DFT results

r2SCAN on HSE06 geometries gives the O_i–Al_Si pair in 4H-carborundum (4H polytype, charge 0, spin 1/2, on the quasi-cubic site of Si, about Cs symmetry, nucleus: Si with 4 C at 1.82 to 1.88 Å, 1.82 Å from the atom with the most spin, mean of 2 alike) a Voronoi spin population of the atom of 0.002 electrons.